Simulation summary

At the r2SCAN meta-GGA level, ThRh2B2C in I4/mmm shows an electrical resistivity along the a axis at 300 K of 14 uOhm cm and a resistivity ρc at T = 300 K of 12 uOhm cm.

According to r2SCAN meta-GGA, CuGaS2O8 in C2/m has a highest polar longitudinal optical phonon frequency of 1271 cm⁻¹.